Computed values

Q: What does GGA-PBEsol give for a sheet of HfTe5?
A: The E_vac − E_CBM is 4.41 eV.

Task: estimate the WC result for the tetragonal potassium indium bromide K4InBr5(001) surface (space group I4/m) (slab thickness = 13.1 Å).
Answer: E_vac − E_CBM 1.55 eV